Q: What does PBEsol ΔSCF on r²SCAN geometries give for Ge incorporated on the Hf sublattice (GeHf) in Hf1 O4 Si1 [I41/amd] (charge 0, atom: O with 1 Si at 1.66 Å, 1 Ge at 1.92 Å and 1 Hf at 2.35 Å, 1.9 Å from the defect) (remark: such values missed their lab check)?
A: The O 1s binding energy shift with respect to the pristine bulk is 0.38 eV.

Task: estimate the rev-vdW-DF2//r²SCAN+rVV10 result for the reaction Zr* + 4 F* + 4 HCl(g) → Zr vacancy + ZrCl4(g) + 4 HF(g) at a top Zr atom (originally bonded to 6 F) on β-ZrF4 (-111) facet (in-plane supercell area: 1.80 nm2) (remark: r2SCAN+rVV10 missed its lab check on which materials etch).
Answer: overall reaction energy per atom removed 2.91 eV